PdNi5Na4 in Cm, #8; PBEsol; mean separation ⟨d⟩ between palladium and its 4 closest neighbors: 2.413 angstrom; mean separation ⟨d⟩ between nickel and its 4 closest neighbors: 2.328 angstrom